Calculated properties

When an ordered monolayer of the alkyne C20H38 (R-C≡CH → RCC* + ½ H2, R = octadecyl) on bare NiAl(110) surface (grafting density 3.46 molecules/nm², 2 per simulation cell) is calculated with r2SCAN+rVV10 on rev-vdW-DF2 geometries (remark: this kind of calculation missed its lab check; such changes were mostly too negative), the ΔWF upon coating is -1.64 eV.